Simulation summary

[SCAN] tetragonal MgCuAl [I4mm]: density of states within about 0.2 eV of the Fermi level = 0.293 states/eV per atom, mean Fermi velocity = 10.10 10⁵ m/s
[DFT-HSE06] orthorhombic NiAu2CuSn2 [Immm], at 8 GPa: density of states within about 0.2 eV of the Fermi level = 0.294 states/eV per atom
[DFT-r2SCAN] CdHgZn3Se5 [R3m]: hole mass (harmonic mean over directions) = 0.265 m_e
[DFT (LDA)] In2Ga4PAs5 [Pmm2], -3.6% uniaxial strain along [001]: volume = 23.2 Å³/atom
[SevenNet-0 (machine-learned potential)] tetragonal NbNi2Ga [P4/mmm]: bulk modulus = 162 GPa
[DFT-PBEsol] orthorhombic LiAuO2 [Cmcm]: energy of formation = -0.79 eV/atom
[DFT-PBEsol] NiAs-type PtSn [P63/mmc], (0001) in-plane biaxial strain of +1.5%: lowest optical phonon at the zone centre (negative if imaginary) = 67.11 cm⁻¹
[DFT-r2SCAN] tetragonal Sr5SSe4 [I4/mmm], at 2 GPa: change in volume = -3.909 %
[r2SCAN+rVV10] rhombohedral Bi2As2STe5 [R3m]: calculated band gap = 0.54 eV
[DFT-r2SCAN] TiRh2Cu [P4/mmm]: volume = 13.4 Å³/atom
[DFT-HSE06] rhombohedral Ba3Bi2Se6 [R-3m], in the unit cell of Sr3Bi2Se6: calculated smallest direct gap = 1.055 eV
[DFT-r2SCAN] tetragonal Cu2GaSbSe4 [I-42m] (remark: without LO-TO splitting): top optical phonon = 229 cm-1
[DFT-PBEsol] SnGe3C2 [P3m1], +0.8% biaxial strain in the (0001) plane: volume = 17.0 Å³/atom
[DFT-PBEsol] tetragonal Ca2OPo [P4/nmm]: energy of formation = -2.20 eV/atom
[DFT (LDA)] tetragonal Hf3TiC2N2 [P4/mmm]: density of states within about 0.2 eV of the Fermi level = 0.253 states/eV per atom
[DFT-PBEsol] Mo4InC2As [P-6m2], on the lattice of V4InC2As: phonon-limited resistivity at 300 K = 38.2 μΩ cm
[rev-vdW-DF2] tetragonal SrPt3P [I4mm]: volume = 18.4 Å³/atom
[DFT-r2SCAN] rhombohedral MgMnAu3Sn [R3m] (remark: not the ground state): energy of formation = -0.15 eV/atom
[DFT-HSE06] cubic NbIrPb [F-43m] (remark: without LO-TO splitting): top optical phonon = 186 cm-1
[DFT (LDA)] cubic TiIrHgAl [F-43m]: density of states within about 0.2 eV of the Fermi level = 0.545 states/eV per atom, mean Fermi velocity = 2.528 10⁵ m/s
[DFT-r2SCAN] hexagonal Ru3Ir [P-6m2]: volume = 13.7 Å³/atom
[DFT-PBEsol] CaZn5Te6 [P-31m]: calculated band gap = 0.00 eV
[DFT-r2SCAN] triclinic PbCd5Te2S4 [P1]: hole mass (harmonic mean over directions) = 0.851 m_e, shear modulus (Hill average) = 10.01 GPa, Young's modulus (Hill average) = 27.75 GPa, highest zone-centre vibration of the computed cell = 284.1 cm⁻¹, energy of mixing from PbCd5S6 and PbCd5Te6 in the R3 structure = 3.865 meV/atom, Poisson's ratio (Hill average) = 0.386
[r2SCAN+rVV10] tetragonal Ni4Al [I4/m]: volume = 10.8 Å³/atom